## BiVWO7 (space group P-1)
r²SCAN+rVV10 results
shear elastic modulus: 48 GPa
elastic modulus: 118 GPa

## NbV9O10 (space group I4_1/a)
r²SCAN+U results
shear elastic modulus: 84 GPa
elastic modulus: 219 GPa